DFT results

amorphous InGaZnO4 with a low mass density of 5.24 g cm⁻³, Ga atom (bonded to 4 O at 1.82 to 1.86 Å), defect-free quenched configuration #2
functional: r²SCAN
remark: such values missed their lab check; a learned potential made the glass
⁷¹Ga NMR quadrupolar coupling parameter C_Q: 8.6 MHz
electric-field-gradient (EFG) asymmetry η: 0.68